Computed values

Task: estimate the r²SCAN result for ZnFr3H5 in I4/mcm.
Answer: shortest Zn–H bond length 1.66 Å and shortest Fr–H bond length 3.10 Å

Task: estimate the r²SCAN result for Pt3Rh2V3 in Immm.
Answer: shortest V–Rh bond length 2.57 Å, shortest V–Pt bond length 2.67 Å and minimum Pt–Pt interatomic distance 2.70 Å

Task: estimate the r²SCAN result for ZnPd2Ca8 in Cm.
Answer: shortest Ca–Pd bond length 2.97 Å and shortest Ca–Zn bond length 3.19 Å

Q: What does r²SCAN give for Rh5La2As2 in P4/mmm?
A: The shortest Rh–As bond length is 2.37 Å, the shortest La–Rh bond length is 3.00 Å and the minimum Rh–Rh interatomic distance is 3.00 Å.

Task: estimate the r²SCAN result for NiY4SeS2 in P2/m.
Answer: shortest Y–Ni bond length 2.72 Å, shortest Y–S bond length 2.75 Å and shortest Y–Se bond length 2.86 Å

Q: What does r²SCAN give for Cu6SrSb2 in P4/mmm?
A: The minimum Cu–Cu interatomic distance is 2.50 Å, the shortest Cu–Sb bond length is 2.60 Å and the shortest Sr–Sb bond length is 3.47 Å.

Task: estimate the r²SCAN result for Sn2Ti8Te in C2/m.
Answer: minimum Ti–Ti interatomic distance 2.71 Å, shortest Ti–Te bond length 2.76 Å and shortest Ti–Sn bond length 2.86 Å

Task: estimate the r2SCAN+rVV10 result for PuAc2Rb3Te6 in C2/m.
Answer: shortest Pu–Te bond length 3.19 Å, shortest Ac–Te bond length 3.33 Å and shortest Rb–Te bond length 3.63 Å

Q: What does r²SCAN give for Ga3Co2Ca in P6/mmm?
A: The shortest Co–Ga bond length is 2.47 Å and the shortest Ca–Co bond length is 3.08 Å.

Task: estimate the r²SCAN result for Ni9Zr2Mg in P4/mmm.
Answer: shortest Mg–Ni bond length 2.54 Å, minimum Ni–Ni interatomic distance 2.54 Å and shortest Zr–Ni bond length 2.60 Å

Q: What does r2SCAN+rVV10 give for NbFrS4 in C2/c?
A: The minimum S–S interatomic distance is 2.06 Å, the shortest Nb–S bond length is 2.35 Å and the shortest Fr–S bond length is 3.57 Å.

Q: What does r²SCAN give for Cu2Sc6O in P21/c?
A: The shortest Sc–O bond length is 2.22 Å and the shortest Sc–Cu bond length is 2.53 Å.

Task: estimate the r2SCAN+rVV10 result for BiAgBr4 in P2/m.
Answer: shortest Ag–Br bond length 2.83 Å and shortest Bi–Br bond length 2.84 Å

Task: estimate the r2SCAN+rVV10 result for C17H13ClO2 in P21.
Answer: shortest C–H bond length 1.08 Å, minimum C–C interatomic distance 1.33 Å, shortest C–O bond length 1.41 Å and shortest C–Cl bond length 1.74 Å

Q: What does r²SCAN give for Nb2Zr4C3P3 in C2/c?
A: The shortest Nb–C bond length is 2.27 Å, the shortest Zr–C bond length is 2.34 Å and the shortest Nb–P bond length is 2.61 Å.

Q: What does r²SCAN give for PuKCsF6 in P-31c?
A: The shortest Pu–F bond length is 2.16 Å, the shortest K–F bond length is 2.66 Å and the shortest Cs–F bond length is 3.03 Å.